Q: What does HSE06 give for Si-doped wurtzite Al0.75Sc0.25N with Si on 12.5% of cation sites and charge-compensating vacancies on 4.17% of cation sites (fully relaxed Al28Sc12Si6N48 supercell, one special quasi-random structure)?
A: The longitudinal sound speed along c at open circuit is 9.32 km/s.